Q: What does WC give for MgZn3O4 (P3m1) (+1.6% uniaxial strain along [1-100])?
A: The electron effective mass m* is 0.21 m_0.

Q: What does PBEsol give for Cs₂Ge₂Br₃I₃ (Cm, no. 8) (biaxial ε∥ = -2.4%, (001) plane) (remark: doubtful: the gap is so narrow that the bands may be inverted)?
A: The electron effective mass m* is 0.14 m_0.

Q: What does PBE give for the calcium palladium oxide Ca₄PdO₆ (R3̄c, no. 167) (biaxial ε∥ = -3.6%, (0001) plane)?
A: The electron effective mass m* is 1.68 m_0.

Q: What does PBE give for GaAl₂PAs₂ (Cm, no. 8) (biaxial ε∥ = -0.75%, (001) plane)?
A: The electron effective mass m* is 0.35 m_0.